We ran optB88-vdW//rev-vdW-DF2 on SiCl2CH3 adsorbate on Mo3Si(110), Si-terminated (remark: the same calculation in rev-vdW-DF2 missed its lab check) and found that its formation energy w.r.t. CH4(g) + SiH4(g) + HCl(g) + H2(g) is -2.75 eV. We ran r2SCAN meta-GGA on a Zn atom (bonded to 4 O; 2.37 Å from the defect) at interstitial H (charge -1; as a hydroxyl; nearest metals Zn at 2.4 Å, Zn at 2.5 Å, In at 2.7 Å, In at 2.7 Å and In at 3.5 Å) in amorphous ternary oxide containing indium and zinc in a mole ratio of 5 to 1 (remark: such values missed their lab check; a learned potential made the glass; it may ionize in a larger cell; metals trap two of the electrons, and in HSE06 such forms are almost never as stable as charge +1; includes a lasting rearrangement of the glass) and found that its ⁶⁷Zn NQCC (C_Q) is -15.1 MHz and its EFG asymmetry parameter η is 0.49. When Ta(NMe2)5 adsorbed on bare rutile TiO2(110) (coverage 0.87 × 10¹⁴ cm⁻², molecular state) is calculated with r2SCAN+rVV10 (remark: the gap nearly closes, so it's sensitive to the cell and method), the adsorbate charge state from Bader charge analysis (net charge, electron gain negative) is 0.13 e and the adsorption-induced change in vacuum level, ΔE_vac is -1.02 eV. When an unsupported (001) nanosheet comprising 6 cationic layers of m-HfO2 (P21/c) (bare slab subjected to a biaxial strain of -1.5%) is calculated with PBEsol on r2SCAN+rVV10 geometries (remark: not checked against measurements), the surface energy σ (mean of both faces, relative to the equally strained crystal) is 1.6 J/m2, the energy relative to the unstrained bulk monoclinic (P21/c) phase is 457.7 meV per cation, the parent-crystal energy at the film's strain, referenced to the bulk monoclinic P21/c phase at zero strain is 22.1 meV per cation and the vacuum-level difference ΔE_vac between the two sides (absolute value) is 0.00 eV. We ran r2SCAN with semicore states on a Zn atom (bonded to 4 O at 1.89 to 2.27 Å) in underdense amorphous InGaZnO4 of density 5.24 g/cm³ (undefected host, quenched structure no. 7) (remark: such values missed their lab check; a learned potential made the glass) and found that its ⁶⁷Zn NQCC (C_Q) is 37.7 MHz. When the CoSi2(111) surface reaction SiH3Cl* → SiH3* + Cl* (Si-terminated slab, 16.1 at./nm² of preadsorbed Si) (lateral cell area: 1.12 nm²) is calculated with RPBE//rev-vdW-DF2, the reverse barrier height, Eb,rev, from products at infinite separation on the surface is 1.78 eV, the TS energy vs. gas-phase reactant is 1.15 eV and the coverage-induced shift of the transition-state energy from its clean-surface value, both relative to the gas phase is 0.02 eV. When the recoil ejection of O from the surface of W(110), with half a layer of O in threefold hollows (2×1) (kick along the outward normal to the O atom, which has 3 O-W bonds to the surface and is outermost, 1.13 nm² cell at 0 K, one trajectory after a recoil of 7.778 eV) is calculated with r2SCAN molecular dynamics, the mag. moment on the O (atomic spheres, 5.77 fs) is 0.00 Bohr magnetons, the mag. moment on the O (atomic spheres, 12.93 fs) is 0.00 Bohr magnetons, the mag. moment on the O (atomic spheres, 23.18 fs) is 1.08 Bohr magnetons, the mag. moment on the O (atomic spheres, 34.59 fs) is 1.26 Bohr magnetons and the mag. moment on the O (atomic spheres, 51.92 fs) is 1.39 Bohr magnetons. When a Si dangling bond (backed by three C) near the interface of SiO2 on the polar faces of 4H-SiC (0.8 Å into the 4H-SiC from interface 1, the Si face, (0001), of 4H-SiC against SiO2, total charge +1, reaction: Si-H → bare Si + H in a nearby bond) is calculated with r2SCAN meta-GGA (remark: one path at one site in one model; a route with other bond changes is lower; an end point may not be fully relaxed; only H's modes are counted, with one too many at the saddle; the same calculation in HSE06 missed its lab check), the zero-point energy correction to the forward activation energy, with hydrogen is 0.010 eV, the forward-barrier shift from zero-point motion with deuterium is 0.007 eV, the zero-point energy correction to the reverse barrier for hydrogen is -0.027 eV, the ΔZPE of the reverse barrier with deuterium is -0.019 eV, the change in reaction energy due to zero-point energy, for hydrogen is 0.036 eV and the reaction ZPE change, products minus reactants, with D is 0.026 eV. When RuAl (CsCl prototype), Σ3 (111)[1-10] symmetric tilt grain boundary, W on Al site (solute coverage of one atom per 0.62 nm²) is calculated with r2SCAN meta-GGA (remark: not checked against measurements), the segregation energy at the most stable site, relative to a substitutional site in bulk RuAl (negative = favorable segregation) is 0.69 eV. When an O atom (neighbours Ga at 1.88 Å (which has 4 O), Ga at 1.94 Å (4 O), Ga at 2.15 Å (5 O); 2.92 Å from the defect) at an O vacancy (charge +1; the missing O was bonded to 3 In and 1 Ga; nearest metals Ga at 1.9 Å, In at 2.3 Å, In at 2.6 Å, In at 2.6 Å and Ga at 3.2 Å) in amorphous mixed oxide of indium, gallium and zinc in the atomic proportions 1:4:1 is calculated with LAK on r2SCAN geometries (remark: a learned potential made the glass; this form is never the stable one in HSE06), the site-projected s spin magnetisation (PAW sphere) is 0.007 electrons and the p-orbital spin population in the atom's PAW sphere is 0.053 electrons. When Mo(CH3C(CH2)(CH3)N)((CH3)3CN) adsorbed on Mo/N-terminated β-Mo2N(001) is calculated with r2SCAN+rVV10//rev-vdW-DF2 (remark: the same calculation in rev-vdW-DF2 missed its lab check; the program warned about an electronic state), the formation energy taking Mo(s), CH4(g), NH3(g) and H2(g) as the reference states is 4.27 eV. We ran ωB97X-D3(BJ) on gaseous GaMe(CF3) (name: methyl(trifluoromethyl)gallium) and found that its Hirshfeld charge q(Ga) is 0.38 e, its Hirshfeld charge of the methyl ligand is -0.12 e, its trifluoromethyl group charge (Hirshfeld) is -0.26 e, its Hirshfeld spin on Ga is 0.72, its integrated Hirshfeld spin density on the methyl group is 0.15 and its spin population on CF₃ (Hirshfeld) is 0.13. We ran r2SCAN meta-GGA on an O atom (bonded to 3 In and 1 Zn; 3.22 Å from the defect) at an O vacancy (charge +2; the missing O was bonded to 3 In and 1 Zn; nearest metals Zn at 2.1 Å, In at 2.4 Å, In at 2.6 Å, In at 2.7 Å and Zn at 2.8 Å) in amorphous ternary oxide containing indium and zinc in a mole ratio of 1 to 1 (remark: such values missed their lab check; a learned potential made the glass) and found that its ¹⁷O quadrupole coupling C_Q (eQV_zz/h) is -2.13 MHz and its EFG asymmetry parameter η is 0.76. When a zirconium vacancy in ordered Hf0.5Zr0.5O2 (Pc) (total magnetic moment 1 μB for q = -3 and 0 μB for q = -4, metastable configuration at q = -4) is calculated with HSE06 hybrid DFT (remark: one charge is never the lowest (negative U); such values missed their lab check), the emission bandwidth at 0 K for electron capture by a center of charge -3 is 0.62 eV. We ran DD-PBE0 on N on O's site in amorphous Ga2O3 (at an O site originally bonded to Ga at 1.83 Å, Ga at 1.91 Å, Ga at 1.92 Å, Fermi level at the conduction band minimum, against ½N2 and ½O2) (remark: a learned potential made the glass; not checked against measurements, and a related check on crystals missed; one site in one model) and found that its E^f (q = +1) is 7.17 eV and its E^f (q = -1) is 2.50 eV. We ran r2SCAN meta-GGA on an In atom (neighbours O at 2.07, 2.15, 2.19, 2.19, 2.20 and 2.48 Å; nearest metal Zn at 2.91 Å; 5.59 Å from the defect) at an O vacancy holding one H (charge 0; as H on metal; the missing O was bonded to 2 In and 2 Zn; nearest metals In at 2.0 Å, Zn at 2.0 Å, In at 2.2 Å, Zn at 2.7 Å and Ga at 3.6 Å) in amorphous In-Ga-Zn oxide (In:Ga:Zn = 5:1:6) (remark: not checked against measurements; a learned potential made the glass; this method's Ga and In couplings were 30 to 70% too small in two measured radicals; the isotropic part lacks core polarization; this form is never the stable one in HSE06) and found that its Fermi contact term for ¹¹⁵In is 47.1 MHz, its principal value of A(¹¹⁵In) with the smallest magnitude is 43.9 MHz, its second-strongest principal hyperfine coupling to the indium-115 nucleus is 44.3 MHz and its principal ¹¹⁵In hyperfine coupling constant of greatest magnitude is 52.9 MHz. When gaseous SnCl3(NEtMe)⁻ (doublet, anion of: trichloro(ethylmethylamido)tin) is calculated with ωB97X-D3(BJ), the Hirshfeld charge q(Sn) is 0.40 e, the Hirshfeld (stockholder) charge of each Cl atom is -0.35 e, the Hirshfeld charge on the NEtMe ligand is -0.34 e, the Hirshfeld spin on Sn is 0.43, the lowest Hirshfeld spin population on a single Cl atom is 0.17 and the maximum Hirshfeld spin population on a single Cl atom is 0.18. We ran r2SCAN+rVV10 on an Au(110) substrate with a pseudomorphic Ti coating (coverage of 1 monolayer) and found that its WF is 3.83 eV, its shortest distance between the first layer and substrate Au atoms is 2.68 angstrom, its first-layer Bader charge per atom is 1.12 e, its magnitude of the Hirshfeld spin population N↑ − N↓ per atom in the top layer is 1.52 Bohr magnetons and its d-band center of the top layer relative to the Fermi level is 0.63 eV. When C15 HfW2 (Fd-3m) (r2SCAN-optimized geometry) is calculated with HSE06 + Boltzmann transport with a constant mean free path (remark: not checked against measurements), the transverse orbital magnetoresistance Δρ/ρ at Bλ = 100 T nm (averaged over three axes) is 0.75 %, the transverse orbital magnetoresistance Δρ/ρ at Bλ = 1000 T nm (averaged over three axes) is 25 %, the longitudinal orbital magnetoresistance Δρ/ρ at Bℓ = 100 T nm, averaged over three axes is 0.12 % and the longitudinal orbital magnetoresistance Δρ/ρ at Bℓ = 1000 T nm, averaged over three axes is 4.1 %. When a manganese interstitial in tungstenite (tungsten(IV) sulfide) (P63/mmc) is calculated with HSE06 hybrid DFT (remark: a lower state may be missing; may be too deep; less sure for a partly filled d or f shell; a less sure level; this method missed its lab check), the charge-state transition level (+1/+2) referenced to the VBM is 1.07 eV and the charge-state transition level (+1/+2) under the CBM is 0.52 eV. We ran RPBE on rescaled rev-vdW-DF2 geometries on one N atom filling a monovacancy 3.0 Å beneath the Mo(100) surface (N moves off-site on relaxation) (remark: the same calculation in rev-vdW-DF2 missed its lab check on pure metals) and found that its reaction energy of N-for-Mo substitution by NH3 gas, with 3/2 H2(g) and solid Mo as by-products is 2.49 eV and its impurity segregation energy, E(this site) − E(same site type 4.6 Å deep) is -0.26 eV. We ran ωB97M-V//ωB97X-D3(BJ) on the gas-phase dissociation GaH2Me⁺ → GaHMe⁺ + H (remark: not checked against measurements) and found that its fragmentation energy at 0 K is 0.48 eV. When Cr on Al's site at the antiphase boundary on (112) in NiAl (Pm-3m) (with a shift of 1/2[11-1]) is calculated with r2SCAN meta-GGA (remark: not checked against measurements; this method probably overstates the magnetism), the E_seg at the site nearest the fault plane, negative for binding is -0.307 eV. When the gas-phase reaction Ti(iPr)4 → TiH(iPr)3 + propene is calculated with ωB97M-V//PBE0-D3(BJ) (remark: not checked against measurements), the one-step enthalpic barrier at 298 K is 114.1 kJ/mol, the one-step activation free energy at 298 K and 1 bar is 118 kJ/mol, the one-step activation free energy at 500 K and 1 bar is 120 kJ/mol and the one-step activation free energy at 700 K and 1 bar is 120 kJ/mol. When an N atom (bonded to 3 Ga at 1.86 to 1.87 Å; 5.6 Å from the defect's centre; 0.8 Å into the Al0.25Ga0.75N from the interface at the N face (000-1) of Al0.25Ga0.75N) at an N vacancy (charge -1; 1.4 Å into the amorphous Si3N4 from the interface at the N face (000-1) of Al0.25Ga0.75N) in a stack of slab of Al0.25Ga0.75N with Si3N4-covered polar faces is calculated with PBEsol ΔSCF on HSE06 geometries (remark: atoms' shifts narrowly missed their lab check; one small model of the interface), the N 1s final-state shift vs. the average peak position in the interior of the pristine Al0.25Ga0.75N is -0.13 eV. We ran r2SCAN ΔSCF on r2SCAN+rVV10 geometries on bare Ge(111), with adatoms and rest atoms (2×2) (remark: the real surface's full reconstruction is left out; a 3p hole stands in for the 3d one) and found that its interior Ge 3d5/2 BE (depth ≈ 4 Å, vs. E_vac, one-point calibration to experiment) is 33.83 eV. We ran r2SCAN molecular dynamics on the recoil ejection of Cl from the surface of dimerized Si(100) (2×1) carrying 1.7 Cl atoms/nm² on former H sites of an adlayer of one H per dimer atom (primary knock-on atom Cl in the topmost position, 1 Cl–Si bond to the slab, directed along the normal toward vacuum, 1.18 nm² cell, 0 K) (remark: this method missed its lab check on differences between elements' cohesive energies; from the kinematics of one elastic head-on hit from behind, so not a sputtering threshold) and found that its lowest helium ion kinetic energy that can impart the threshold recoil is 13.5 eV, its lowest neon ion kinetic energy that can impart the threshold recoil is 5.34 eV, its lowest argon ion kinetic energy that can impart the threshold recoil is 4.96 eV, its lowest krypton ion kinetic energy that can impart the threshold recoil is 5.91 eV, its lowest xenon ion kinetic energy that can impart the threshold recoil is 7.38 eV and its critical electron-beam energy for recoil ejection is 74.4 keV. When the gas-phase reaction Al(acac)I2 → Al(CH3C(O)CHC(CH2)O)I2 + H (acac: acetylacetonate) is calculated with a collision-limit estimate on r2SCAN-D4//PBE0-D3(BJ) with Lindemann falloff (remark: not checked against measurements), the log10 of the upper limit to the rate constant in s⁻¹ at 300 °C in 100 Pa of N2 is -16.8. We ran DD-RSH-CAM on aluminum-site copper in CuAu-ordered Ga0.5Al0.5As (ordered phase of the alloy) (remark: this charge state isn't settled) and found that its nearest-neighbour distance dNN of Cu (neighbour: As), charge +1 is 2.40 angstrom and its off-center displacement of Cu (charge state +1) is 0.06 angstrom. We ran harmonic transition-state theory on rev-vdW-DF2 on the reaction Ni(CH3CH(CH3)NC(CH2)NCH(CH3)CH3)(iPr-amd)* → Ni(iPr-amd)* + CH3CH(CH3)NC(CH2)NCH(CH3)CH3* on Si-terminated NiSi2(111) (iPr-amd: N,N'-diisopropylacetamidinate) (remark: this method missed its lab check on barriers; close to its periodic image, so may depend on the cell's size) and found that its log10(k1/s⁻¹), forward step, T = 200 °C is 11.2, its log10(k1/s⁻¹), forward step, T = 300 °C is 11.4, its log10(k1/s⁻¹), forward step, T = 400 °C is 11.6 and its log10 of the reverse rate constant in s⁻¹ at 300 °C, per site at unit coverages is -1.6. When CH3C* → CH3* + C* on the Si-terminated C49-TiSi2(021) surface (a < c < b) is calculated with harmonic transition-state theory on rev-vdW-DF2 (remark: this method missed its lab check on barriers), the log10(k1/s⁻¹), forward step, T = 200 °C is -1.7, the log10(k1/s⁻¹), forward step, T = 300 °C is 0.8, the log10(k1/s⁻¹), forward step, T = 400 °C is 2.6 and the log10 of the reverse rate constant in s⁻¹ at 300 °C, per site at unit coverages is -2.6. When the gas-phase dissociative electron attachment e⁻ + MoCl2(CO)2 → MoCl(CO)2 + Cl⁻ is calculated with PBE0-D3(BJ)//ωB97X-D3(BJ) (remark: not checked against measurements; a ground state's spin is unsure), the 0 K thermochemical threshold energy is 0.50 eV.